First-principles data

Sc3SnB (Pm-3m); r²SCAN; electrons per atom (filled shells, Sc 3d): 1.8; band centre from the Fermi level (filled shells, Sc 3d): -1.64 eV; electrons per atom (filled shells, Sn 5s): 1.5; band centre from the Fermi level (filled shells, Sn 5s): -7.35 eV; electrons per atom (filled shells, Sn 5p): 3.5; band centre from the Fermi level (filled shells, Sn 5p): -2.07 eV
BaAg4Zn4 (I4/m); r²SCAN; unscreened plasma energy of free electrons: 4.79 eV; least unscreened plasma energy over polarisations: 4.31 eV; lowest plasmon: 7.62 eV; plasmonic quality −ε1/ε2 at 633 nm: 1.2; sunlight absorbed by an opaque piece: 26 %; daylight through a 10 nm film: 33 %
La2ZrNi9 (R-3m); r²SCAN; mean Bader charge (La): 1.12 e; mean Bader charge (Zr): 1.69 e; mean Bader charge (Ni): -0.44 e
Rb2Pb2AsP (P3m1); r²SCAN+rVV10; electron density of states mass: 0.26 m_e; effective density of conduction states at 300 K: 3.3e+18 per cm³; distance to the next conduction band: 0.35 eV; hole mass: 0.50 m_e; hole density of states mass: 1.6 m_e; effective density of valence states at 300 K: 5e+19 per cm³
ErPdP (Pnma); r²SCAN; permittivity at 633 nm (ε1): 16; permittivity at 633 nm (ε2): 15
Cu3Fe4CmO12 (Im-3); r²SCAN+U shifted to the HSE06 gap; refractive index at long wavelengths: 2.85; electronic permittivity: 8.14; refractive index at 589 nm: 4.20; onset of direct absorption at 1 per μm: 2.08 eV; theoretical onset above band gap: 0.00 eV; onset of direct absorption at 10 per μm: 2.15 eV
Li4PbCoO6 (C2); HSE; theoretical least direct gap: 3.05 eV; theoretical band gap with spin-orbit coupling: 2.90 eV
HoPtIn (P-62m); r²SCAN; shear modulus: 35.3 GPa; Young's modulus: 95.8 GPa; Poisson ratio: 0.36; density: 12.3 g/cm³; hydrostatic bulk modulus: 112 GPa; universal anisotropy index: 0.83
Mg4CuAu5 (P4/mmm); r²SCAN; volume: 16.8 Å³/atom
RaSrN4 (C2); r²SCAN; electrons per atom (filled shells, N 2p): 3.6; band centre from the Fermi level (filled shells, N 2p): -5.62 eV
NiCu3 (Pnma); r²SCAN; plasma frequency: 5.26 eV; rms Fermi velocity: 5.03 ×10⁵ m/s; resistivity times mean free path: 9.42 ×10⁻¹⁶ Ω m²; lowest plasma frequency: 5.14 eV; highest plasma frequency: 5.35 eV; resistivity times mean free path along best axis: 8.53 ×10⁻¹⁶ Ω m²
ZrVO4 (I41md); r²SCAN+U; mean Bader charge (Zr): 2.69 e; mean Bader charge (V): 2.25 e; mean Bader charge (O): -1.24 e